SrZn2O3 in Immm was studied in r²SCAN, where its dimensionless Fröhlich parameter α (electrons) equals 1.67, its large-polaron binding energy Ep (electrons) equals 96.5 meV, its Fröhlich polaron mass for electrons equals 0.414 m_0, its hole Fröhlich coupling constant α equals 3.90, its Fröhlich polaron binding energy for holes equals 231.8 meV and its average energy of the polar LO modes equals 57 meV.
Mg2Cd2TeSe3 in C2 was studied in HSEsol, where its calculated Eg (direct) equals 2.29 eV, its calculated band gap with SOC equals 2.12 eV, its crystallographic density Dx equals 4.67 g/cc and its energy above the convex hull of competing phases equals 51 meV atom⁻¹.
Within HSEsol, K2CuNbS4 in Fddd is found to have a calculated band gap of 3.0 eV.
Within r²SCAN, MoFe2 Laves phase(10-10) in P63/mmc is found to have a surface energy σ of 2.7 J/m2.
Within HSE06, AgGaTeS in Cc is found to have a calculated band gap of 1.6 eV.
Within r2SCAN+U, CoP2O6 in C2/c is found to have a formation energy per atom of -2.2 eV atom⁻¹.
Within r2SCAN, with independent particles, Ti2Nb3Mo4 in I4/mmm is found to have a k_film(193 nm) of 2.88, a thin-film refractive index (n) at λ = 193 nm of 0.93 and a layer thickness d (OD = 3, λ = 193 nm) of 39 nm.
Ca4CoNi2C5 in C2/m was studied in r2SCAN+rVV10, where its average volume per atom equals 15 Å³ per atom.
PrAl2Si2 in P-3m1 was studied in phonons alone in r2SCAN, at 300 K, where its r2SCAN electron mean free path at 300 K, including any spin-orbit correction equals 10.5 nm and its phonon-limited electrical resistivity at 300 K (r2SCAN, including any spin-orbit correction) equals 18.25 μΩ-cm.
Within r2SCAN+rVV10, CaTi2SnO6 in Amm2 is found to have a calculated Eg (direct) of 1.87 eV.
β-Mg3As2 in P-3m1 was studied in r²SCAN, where its formation energy per atom equals -0.8 eV atom⁻¹. When Mg3As2 (phase not stated) is measured, the formation enthalpy is -88.8 kcal/mol (298 K).
HfGe2(10-10) in P6222 was studied in r²SCAN, where its vacuum work function equals 3.9 eV.